Computed values

MoScN2 (R-3m) by PET-OMAD-S (machine-learned potential) -> energy of formation -1.3 eV per atom